Computed values

Compound	Method	Result
vacant four-coordinate lattice site next to Ga in Y2O3 at a chemical potential offset Δμ(O) = −3 eV	VASP (PBEsol, Makov-Payne)	thermal trap depth of the first electron 1.60 eV; vertical trap depth of the first electron 2.63 eV
vacant four-coordinate lattice site next to La in HfO2 at a chemical potential offset Δμ(O) = −4.5 eV	our DFT code (r2SCAN, Freysoldt)	thermal trap depth of the first electron 1.83 eV; U parameter of the defect centre 0.667 eV